F/Nb(110) with 4.3 F atoms nm⁻² adsorbed on the originally clean surface, reaction HF(g) → F(surface) + 1/2 H2(g), 0.92 nm² surface cell; rev-vdW-DF2//r2SCAN+rVV10 (remark: r2SCAN+rVV10 missed its lab check); integral reaction energy at this coverage, averaged from zero coverage -2.05 eV
gaseous AsMe2(NHtBu), name: (tert-butylamino)dimethylarsine; binary-encounter-Bethe (BEB) theory on Hartree-Fock orbitals with an ωB97M-V threshold (remark: this method missed its lab check); maximum total electron-impact ionization cross section 22.7 Å²
amorphous In-Ga oxide (In:Ga = 2:1), In atom (bonded to 5 O; 3.68 Å from the defect) at an O vacancy (charge +2; the missing O was bonded to 4 In; nearest metals In at 2.2 Å, In at 2.3 Å, In at 2.3 Å, In at 2.5 Å and In at 3.6 Å); HSE06 on r2SCAN geometries (remark: such values missed their lab check, which had only other elements; a learned potential made the glass; the sign means little, as η is near 1); ¹¹⁵In nuclear quadrupole coupling constant (C_Q) -248 MHz
bare w-ZnO(10-10), ordered monolayer of the carboxylic acid C13H26O2 (R-COOH → RCOO* + H*, R = dodecyl, H* on a surface anion), 3-molecule cell, 4.47 molecules/nm²; rev-vdW-DF2 (remark: not checked against measurements); energy change per molecule on reaction of the gas with the uncoated surface (negative if energy is released) -2.89 eV; energy change per unit area on reaction of the gas with the uncoated surface (negative if energy is released) -12.9 eV/nm²
silanol-terminated SiO<sub>2</sub> (α-cristobalite, (101) face) with 4.9 single ≡Si–OH sites per nm², Mn atom (in C7H9Mn; bonded to 5 C, and to 2 O of the surface) of the adsorbed product of the step O-H* + Mn(EtCp)2 → O-Mn(EtCp)* + EtCpH, areal coverage of 0.61 per square nanometer; r2SCAN+rVV10 (remark: the product may have lower forms); minimum bond distance r<sub>min</sub>(Mn–C) 2.29 Å; largest bonded Mn–C distance 2.42 Å; shortest adsorbate–surface Mn–O distance 1.93 Å; longest adsorbate–surface Mn–O bond 2.36 Å; vertical distance above the highest heavy atom of the adsorbate-free surface 1.0 Å
gas-phase abstraction from RhH(CO)<sub>4</sub> by atomic fluorine to form Rh(CO)<sub>4</sub> and HF; ωB97M-V//ωB97X-D3(BJ) (remark: this method missed its lab check on transition metals' reaction enthalpies); ΔH<sub>r</sub>(T = 298 K) -272.5 kJ/mol; reaction Gibbs energy Δ<sub>r</sub>G at 100 °C and 1 bar -280.2 kJ/mol; reaction Gibbs energy Δ<sub>r</sub>G at 200 °C and 1 bar -282.1 kJ/mol; reaction Gibbs energy Δ<sub>r</sub>G at 300 °C and 1 bar -283.9 kJ/mol; reaction Gibbs energy Δ<sub>r</sub>G at 400 °C and 1 bar -285.6 kJ/mol
NH<sub>3</sub>-promoted aqueous-phase hydrolysis of the Si-O linkage in the Si(OSiH<sub>3</sub>)<sub>3</sub>-OSiH<sub>3</sub> cluster representing SiO<sub>2</sub>, microsolvated by 3 extra waters, 1 mol/L etchant, associative route; LC-ωPBE-D3(BJ)/SMD//B3LYP-D4 (remark: this method missed its lab check); Gibbs free energy of the reactant complex relative to the separated reactants at 25 °C 37.3 kJ/mol; Gibbs free energy difference ΔG at 25 °C of transition state 1 (Si-O formation accompanied by H transfer) with respect to the sum of the isolated reactants 67.8 kJ/mol; ΔG(INT) vs. separated reactants (adduct, 25 °C) 29.4 kJ/mol; ΔG of TS2 vs. separated reactants (Si–O cleavage, 25 °C) 66.8 kJ/mol; product-complex free energy at 25 °C, referenced to the free reactants 14.6 kJ/mol
monoclinic ZrO<sub>2</sub>, Mg-Cl pair (Mg<sub>Zr</sub>–Cl<sub>O</sub>), charge 0, spin 1/2, on the O site with 3 Zr at a mean 2.09 Å, about C1 symmetry, nucleus: Zr with 7 O at 2.05 to 2.33 Å, 2.15 Å from the atom with the most spin; r2SCAN on HSE06 geometries (remark: this charge is never the stable one; the isotropic part is numerically unsure by about 3 MHz; the isotropic part lacks core polarization; in a test radical the isotropic part was over 25% off the all-electron value); ⁹¹Zr isotropic hyperfine coupling constant 10.1 MHz
gallium vacancy in the vicinity of the interface between a pseudomorphic In<sub>0.5</sub>Ga<sub>0.5</sub>As layer and InP(001), 5.2 Å into the In<sub>0.5</sub>Ga<sub>0.5</sub>As from interface 1, site bonded to 4 As; TASK (remark: one site in one model; the defect moves or rebonds away from this site; not converged with the cell's size; the same calculation in HSE06 missed its lab check); effective U for charge state +2 -0.57 eV; effective U for charge state +1 1.46 eV
MnCl<sub>2</sub>(10-14) surface, reaction Mn* + 2 Cl* + THF(g) → Mn vacancy + MnCl2(THF)(g) at a top Mn atom (originally bonded to 5 Cl), 1.58 nm² surface cell; r2SCAN+rVV10 (remark: not checked against measurements); energy change of the overall reaction per etched atom 1.76 eV
N DB (backed by 2 Si) near the Si(110)/nitrided SiO<sub>2</sub> interface, 0.3 Å into the amorphous SiO2 from interface 2, total charge 0, reaction: N-H → bare N + H on a nearby anion; r2SCAN + harmonic transition-state theory (remark: one path at one site in one model; only H's modes are counted, with one too many at the saddle; no tunnelling; not checked against measurements); k<sub>H</sub>/k<sub>D</sub> for the forward reaction at 125 °C 2.1; k<sub>H</sub>/k<sub>D</sub> for the forward reaction at 400 °C 1.5
Si diffusion along the Σ9 (221)[1-10] symmetric tilt grain boundary in fcc Ir; RPBE (remark: the same calculation in r2SCAN missed its lab check); diffusion barrier of the Si_IrV_Ir pair along [1-10] 1.24 eV; diffusion barrier of the Si_IrV_Ir pair along [11-4] 1.54 eV; barrier to silicon migration by an interstitial or interstitialcy mechanism along [1-10] 0.88 eV; barrier to silicon migration by an interstitial or interstitialcy mechanism along [11-4] 3.64 eV
phosphosilicate glass (P/Si molar ratio 0.125, simulated as Si<sub>32</sub>P<sub>4</sub>O<sub>74</sub>), reaction P-O + CH3OH → P-OCH3 + H-O of one molecule with one P-O bond, minimum from a search over such bonds; r2SCAN+rVV10 (remark: this method missed its lab check on reaction energies; the glass is a bond-switching model); net reaction energy E<sub>rxn</sub> (reference: molecule in vacuum and empty glass matrix, negative values favorable) -0.93 eV
formation of [Hf(C<sub>9</sub>H<sub>6</sub>NO)(OH)(H<sub>2</sub>O)<sub>5</sub>]²⁺ from [Hf(OH)<sub>2</sub>(H<sub>2</sub>O)<sub>6</sub>]²⁺ and C<sub>9</sub>H<sub>7</sub>NO with release of 2 H<sub>2</sub>O in aqueous solution, ligand, in any protonation state: 8-hydroxyquinolinate; ωB97M-V/SMD//B3LYP-D4 with 12 explicit outer waters (remark: not checked against measurements, and ωB97M-V/SMD's mean absolute error on binding constants is 2.5 log units); decimal logarithm of the equilibrium constant K at 25 °C 10.4; standard reaction free energy ΔG° at 25 °C -59.4 kJ/mol
reaction Si3H8* → SiH3SiH2* + SiH3* on Si-terminated MnP-type RhSi(011) (axes b < a < c) precovered with 10.1 F per nm², surface cell area 1.58 nm²; RPBE//rev-vdW-DF2 (remark: the layer has a lower arrangement that the search missed; the surface itself rearranges; counts from the reactant's rearranged layer; the top may be too high, as its layer is in a higher form than the reactant's; may include a further rebuilding of the surface; only an estimate, as no saddle converged); apparent activation energy relative to the gas-phase reactant 2.11 eV
anatase TiO2 (space group I41/amd), Y on Ti's site, net spin 1 μB at charge 0 and 0 μB at charge -1; r²SCAN (remark: the same atoms are lower as another defect; such barriers missed their lab check, and real ones can be far lower); classical thermal barrier for electron capture from the 1D configuration-coordinate model, starting charge state 0 0.20 eV
oxygen interstitial close to the amorphous SiO<sub>2</sub>/amorphous InGaZnO<sub>4</sub> interface, host a-InGaZnO<sub>4</sub>, depth from interface 1: 3.7 Å, bonded neighbors: 1 O at q = +2, 2 Ga and 1 In at q = -2; HISS (remark: one site in one model; a metastable level in HSE06; includes a wider rearrangement of the stack; not converged with the cell's size; its depth differs with its charge; the same calculation in HSE06 missed its lab check); defect level (+2/+1) above E<sub>V</sub> of a-InGaZnO<sub>4</sub> 2.49 eV; defect level (-1/-2) above E<sub>V</sub> of a-InGaZnO<sub>4</sub> 2.13 eV
(0001) face of beta-Si<sub>3</sub>N<sub>4</sub> bearing 6.0 NH<sub>2</sub> and 6.0 NH species per square nanometre, Si atom (in a molecule with no bond to the surface; bonded to 2 H and 2 N) of intact adsorbed SiH2(NHtBu)2, areal coverage of 0.67 per square nanometer; HSE06 ΔSCF on r2SCAN+rVV10 geometries (remark: not checked against measurements); core-level Si 2p3/2 binding-energy shift (relative to Si bonded to 2 H and 2 N in gaseous SiH2(NHtBu)2) -1.12 eV
additional B atom in a-TiSi, averaged over cells, excluding ZPE; PBEsol on rescaled r2SCAN geometries (remark: not checked against measurements; a learned potential made the glass); solution energy per solute atom at the energetically preferred site, with respect to α-rhombohedral boron -0.79 eV
H-saturated Si<sub>0.5</sub>Ge<sub>0.5</sub>(100)-(2×1) with one H per dimerized surface atom, band of the symmetric C-H stretch of CH3 bonded to C (3 modes per cell) at the reacting site after the step Si-H* + Hf(NEtMe)4 → Si-Hf(NEtMe)3* + HNEtMe, cell area 1.2 nm²; PBEsol (remark: not checked against measurements; one random arrangement of the alloy; the product may have lower forms); absolute IR intensity A per cell (E-field perpendicular to the surface) 10 km/mol
substitutional Cu on the Ti site in amorphous Ti<sub>42</sub>Si<sub>8</sub>N<sub>50</sub>, site average; r²SCAN (remark: not checked against measurements; a learned potential made the glass; some hops differ from the host atom's; sites were chosen for an easy hop of the host's atom); vacancy binding energy, E<sub>b</sub>, with a neighbouring Ti vacancy (positive if attractive) 0.15 eV
Rh<sub>2</sub>Si (space group Pnma), Co<sub>2</sub>Si-type cell with c > a > b, [001] shear loading on (010), otherwise stress-free; r²SCAN; true shear stress τ at γ = 1.4% 1.35 GPa; true shear stress τ at γ = 3.5% 3.32 GPa; true shear stress τ at γ = 7% 6.28 GPa; true shear stress τ at γ = 10.5% 8.42 GPa; true shear stress τ at γ = 12.2% 9.01 GPa; true shear stress τ at γ = 14% 9.04 GPa
clean Rh(111), Cl atom (bonded to Mo, and to Rh of the surface; one of 2 alike) of intact adsorbed MoCl5, areal coverage of 1.01 per square nanometer; PBEsol ΔSCF on r2SCAN+rVV10 geometries (remark: its lab check passed, but had no case like this; includes a rearrangement of the slab); Cl 2p3/2 core-level binding energy relative to E<sub>F</sub> (calibrated against one experimental peak) 198.50 eV
a-In–Ga–Zn–O with cation ratio In:Ga:Zn = 1:1:4, O atom (neighbours Zn at 1.92 Å (which has 4 O), Zn at 1.97 Å (4 O), Zn at 2.03 Å (3 O), Zn at 2.04 Å (4 O); 3.44 Å from the defect) at an O vacancy (charge 0; the missing O was bonded to 4 Zn; nearest metals Zn at 1.6 Å, Zn at 1.9 Å, Zn at 1.9 Å, Zn at 3.0 Å and In at 3.6 Å); r²SCAN (remark: not checked against measurements; a learned potential made the glass; with the core hole its sign may differ); initial-state O 1s core-level shift (CLS) from the mean O binding energy in the defect-free film 0.29 eV; initial-state contribution to the O 1s binding energy shift, referenced to the same atom with no defect present 0.34 eV
tetragonal SrTiO3 (space group I4/mcm), Al on Ti's site next to Nb on Ti's site, charge 0; r²SCAN (remark: such values missed their lab check, which had only other elements); initial-state Sr 3d core-level binding-energy shift relative to the perfect crystal, averaged over 3 atoms 4.7 Å from the defect center -0.01 eV
interstitial H in amorphous Al-Sn-Zn-O with an Al:Sn:Zn atomic ratio of 1:2:4; HISS (remark: a learned potential made the glass; not checked against measurements; some of its traps are shallow in r2SCAN, and may ionise in a larger cell); standard deviation of the ε(+1/-1) transition level across defect sites 0.31 eV; site-to-site variation (standard deviation) of the +1/-1 level, after any energetically favourable hop at each charge 0.35 eV
the reaction COOH* → CO* + OH* on Al/Cu-terminated η2-CuAl(001) (axes b < c < a); optB88-vdW//rev-vdW-DF2 (remark: not checked against measurements); energy of reaction with all species adsorbed separately -0.29 eV
diamond cubic Si (space group Fd-3m), N on Si's site next to Sn on Si's site, net spin 0 μB at charge +1 and 1 μB at charge 0; HISS (remark: such values missed their lab check); vertical emission energy for radiative capture of an electron by the defect in charge state +1 0.33 eV; E<sub>opt</sub> (vertical), electron photoionization to the conduction band from charge 0 0.97 eV; vertical luminescence energy for valence-band hole capture, initial defect charge 0 0.45 eV; E<sub>abs</sub> for hole photoemission to the valence band from q = +1 (vertical) 1.10 eV
hexagonal BN, B-Al pair (B<sub>N</sub>–Al<sub>B</sub>), at the measured lattice, charge -1, spin 1/2, about Cs symmetry, nucleus: N with 3 B at 1.43 to 1.47 Å, 2.51 Å from the atom with the most spin, mean of 2 alike; PBEsol on HSE06 geometries; a<sub>iso</sub>(¹⁴N) 9.30 MHz; axial part b of the ¹⁴N hyperfine interaction (A∥ = a<sub>iso</sub> + 2b) 1.84 MHz; ¹⁴N quadrupole coupling constant e²qQ/h 0.56 MHz; Voronoi atomic spin population ρ 0.035 electrons
polar orthorhombic (Pca21) Hf<sub>0.5</sub>Zr<sub>0.5</sub>O<sub>2</sub> with Al on 3.12% of the cation sites and P on 3.12% of the cation sites, zero pressure, single Hf<sub>15</sub>Zr<sub>15</sub>AlPO<sub>64</sub> SQS realization, uniform (no nucleation or domain walls) switching via Pbcm with through-plane O displacement past the cations; HSE06 on r2SCAN+rVV10 geometries (remark: not checked against measurements); ferroelectric switching energy barrier 188.1 meV per formula unit
thermal ALD of ZrAl3 on Al-terminated D023-ZrAl3(110) from Zr(N(CH3)2)4, then Al(CH3)3, then H2, doses: 10 Pa for 2 s then 100 Pa for 10 s then 100 Pa for 10 s, with 5 s purges; a mean-field microkinetic model on optB88-vdW//rev-vdW-DF2 (worse than guessing on published processes) (remark: this model missed its lab check; growth from the precursor alone may be false; the model has no sink for the precursor's carbon, so any that stays limits growth; saturation is unsure, as dense layers rebuild the surface; no growth of ZrAl3, with solid ZrN favoured; that may be false, as this functional puts deposition too far uphill); net Al loading per cycle at T = 100 °C -0.016 atoms/nm²; net Zr loading per cycle at T = 100 °C 0.013 atoms/nm²
Si<sub>3</sub>N<sub>4</sub>/Al<sub>0.25</sub>Ga<sub>0.75</sub>N structure with polar interfaces, N atom (bonded to 2 Si at 1.72 to 1.77 Å and 1 Ga at 1.96 Å; 0.0 Å from the defect's centre; 1.3 Å into the amorphous Si3N4 from the interface at the metal face (0001) of Al0.25Ga0.75N) at an N dangling bond (backed by two Si and one Ga) (charge -1; 1.3 Å into the amorphous Si3N4 from the interface at the metal face (0001) of Al0.25Ga0.75N) in a stack; HSE06 ΔSCF (remark: atoms' shifts narrowly missed their lab check; one small model of the interface; includes this model's interface dipole); N 1s binding energy minus its average over interior sites of the Al<sub>0.25</sub>Ga<sub>0.75</sub>N without the defect -0.75 eV